DFT results

| Compound | Theory | Rigidity modulus μ of the isotropic aggregate [GPa] | Young's modulus (isotropic average) [GPa] | Isotropic Poisson's ratio | C11 [GPa] | C12 [GPa] | C13 [GPa] |
|---|---|---|---|---|---|---|---|
| 1T-vanadium(IV) selenide | PBE0 | 12.7 | 29.9 | 0.175 | 105 | 18.0 | 1.0 |